Simulation summary

compound & space group & method & remark & E$_{form}$ [eV atom⁻¹] \\
\hline
CoFeInTi & F$\bar{4}$3m & RPA@r2SCAN & - & -0.2 \\
CdAg2VS4 & I-4 & r2SCAN+rVV10 & - & -0.6 \\
CdF$_{6}$SrZn & P312 & optB88-vdW & - & -3.0 \\
Ge$_{2}$PTa$_{6}$ & P$\bar{6}$2m & r2SCAN-L & doubtful: it includes the strain energy of another functional's geometry & -0.4 \\
Ga$_{2}$Se$_{5}$ & I4/m & SCAN+rVV10 & - & -0.4 \\
CaO$_{6}$SeSi & P312 & r2SCAN+rVV10 & - & -2.2 \\
PtSrZn$_{2}$ & R3m & r2SCAN+SOC & - & -0.6 \\
NbW$_{3}$ & Fm$\bar{3}$m & mBEEF & - & -0.1 \\
Hg2Ag3 & C2/m & SOGGA & - & 0.0 \\
Cd2Hg2SSeTe2 & Cmm2, no. 35 & optB88-vdW & - & -0.3 \\
CdHgMgTe$_{3}$ & P3m1 & PBEsol+D3 & doubtful: it includes the strain energy of another functional's geometry & -0.4 \\
HgMg$_{2}$S$_{3}$TeZn & Cm & GGA-PBEsol & - & -0.8 \\